formula & symmetry & system & functional & remark & result \\
\hline
Na2La2Si3O10 & I4/mmm & - & mBJ & - & direction-averaged hole mass mh (harmonic mean) 1.221 m0 \\
AlB3N4 & Imm2 & at 4.5 GPa & rev-vdW-DF2 & doubtful & direction-averaged hole mass mh (harmonic mean) 1.098 m0 \\
KLaTi2O6 & P4/mmm & -0.8% biaxial strain in the (001) plane & PBE & doubtful & direction-averaged hole mass mh (harmonic mean) 1.211 m0 \\
GaTe (gallium monotelluride) & - & sheet, +2.4% biaxial strain in its plane & revTPSS & - & direction-averaged hole mass mh (harmonic mean) 1.283 m0; E_strained − E_unstrained 8.220 meV/atom; average in-plane stress (tensile positive) 1.527 N/m \\
WMo3S3Te5 & Pm & +1.6% biaxial strain in the (001) plane, other dimensions held & rev-vdW-DF2 & - & direction-averaged hole mass mh (harmonic mean) 1.504 m0; E_strained − E_unstrained 6.285 meV/atom; average in-plane stress (σxx + σyy)/2 (tensile > 0) 2.789 GPa \\
YAl4BN6 & P3m1 & at 6 GPa & LDA & - & direction-averaged hole mass mh (harmonic mean) 1.017 m0 \\
MgZn6O7 & Imm2 & +3% biaxial strain in the (001) plane & PBE & - & direction-averaged hole mass mh (harmonic mean) 0.503 m0; E_strained − E_unstrained 6.383 meV/atom; average in-plane stress (σxx + σyy)/2 (tensile > 0) 2.702 GPa \\
ZnSiN2 (zinc silicon nitride) & R3m & - & LDA & - & direction-averaged hole mass mh (harmonic mean) 0.685 m0 \\
SnSi3O8 & Fmm2 & at 3 GPa & PBE & doubtful & direction-averaged hole mass mh (harmonic mean) 2.042 m0 \\
ZrGeSi2O8 & C2 & -4.5% biaxial strain in the (100) plane, other dimensions held & GLLB-SC & - & direction-averaged hole mass mh (harmonic mean) 3.906 m0 \\
Y2ZrO5 & Cmcm & - & PBE & - & direction-averaged hole mass mh (harmonic mean) 1.696 m0 \\
Cu2InGaO4 & Pnnm & +1% biaxial strain in the (100) plane & PBE & doubtful & direction-averaged hole mass mh (harmonic mean) 3.201 m0 \\
ZrHfO4 & P2/c & - & r²SCAN & doubtful & direction-averaged hole mass mh (harmonic mean) 1.143 m0 \\
MgSiO3 & Pbcn & -2.4% biaxial strain in the (001) plane & LDA & - & direction-averaged hole mass mh (harmonic mean) 3.528 m0; E_strained − E_unstrained 10.67 meV/atom; average in-plane stress (σxx + σyy)/2 (tensile > 0) -6.647 GPa \\
AlYO3 & P3m1 & - & LDA & - & direction-averaged hole mass mh (harmonic mean) 1.253 m0 \\
WSSe & - & sheet, -2% biaxial strain in its plane & PBEsol & - & direction-averaged hole mass mh (harmonic mean) 0.500 m0; E_strained − E_unstrained 13.54 meV/atom; average in-plane stress (tensile positive) -3.674 N/m \\
SbSBr & Pnma & - & PBE+D3 & - & direction-averaged hole mass mh (harmonic mean) 0.667 m0 \\
MgCd3S3Se & Pm & - & PBE & - & direction-averaged hole mass mh (harmonic mean) 0.391 m0 \\
LaB2O4Cl & P-1 & at 12 GPa & PBEsol & doubtful & direction-averaged hole mass mh (harmonic mean) 2.129 m0 \\
Mg4Zn3O7 & R3m & - & PBEsol & - & direction-averaged hole mass mh (harmonic mean) 1.211 m0; relative energy taking the R-3m atomic ordering with 43% unlike-species pairs as zero 1.321 meV/atom \\
AgCuHgI4 & P222 & - & PBE+D3 & - & direction-averaged hole mass mh (harmonic mean) 0.579 m0 \\
W4S3Se5 & P3m1 & +1% biaxial strain in the (0001) plane & GFN1-xTB (tight binding) & - & direction-averaged hole mass mh (harmonic mean) 0.677 m0; E_strained − E_unstrained 2.370 meV/atom; average in-plane stress (σxx + σyy)/2 (tensile > 0) 2.069 GPa \\
PbFI & P4/nmm & - & PBE & doubtful & direction-averaged hole mass mh (harmonic mean) 0.827 m0 \\
HfTiSe4 & Pc & - & LDA & doubtful: the gap is so narrow that the bands may be inverted & direction-averaged hole mass mh (harmonic mean) 0.366 m0 \\
GeSiO4 & Cc & +0.8% biaxial strain in the (001) plane & revPBE & doubtful & direction-averaged hole mass mh (harmonic mean) 3.382 m0 \\
Sn4Se5S3 & Cm & -2% biaxial strain in the (010) plane & r²SCAN & - & direction-averaged hole mass mh (harmonic mean) 0.681 m0; E_strained − E_unstrained 6.239 meV/atom; average in-plane stress (σxx + σyy)/2 (tensile > 0) -1.889 GPa \\
Ga3AlPAs3 & Amm2 & +1.6% uniaxial strain along [010], other dimensions held & LDA & - & direction-averaged hole mass mh (harmonic mean) 0.134 m0; E_strained − E_unstrained 2.551 meV/atom; tension-positive uniaxial stress 2.307 GPa \\
AlGa3N4 & P3m1 & - & r²SCAN & - & direction-averaged hole mass mh (harmonic mean) 0.569 m0 \\
K2Ca2Cl5Br & Cmmm & - & RPBE & doubtful & direction-averaged hole mass mh (harmonic mean) 1.694 m0 \\
SnSiO4 & Cmmm & - & GLLB-SC & - & direction-averaged hole mass mh (harmonic mean) 1.619 m0 \\
Al3N2P & Imm2 & - & mBJ & - & direction-averaged hole mass mh (harmonic mean) 0.422 m0 \\
GaAl3O6 & Cm & +2% uniaxial strain along [100], other dimensions held & PBE & - & direction-averaged hole mass mh (harmonic mean) 4.275 m0; E_strained − E_unstrained 2.744 meV/atom; tension-positive uniaxial stress 4.734 GPa \\